Computed values

formula & case & method & remark & E_form (q = +2, most stable site) [eV] \\
\hline
oxygen vacancy (V_O) in low-density amorphous InGaZnO4 (ρ = 5.53 g/cm³) & 168-atom cell, configuration 6, Fermi energy at the conduction band edge, ½O2 reference & DD-PBE0 & a learned potential made the glass; not checked against measurements; corrected for the glass's own relaxation & 3.41 \\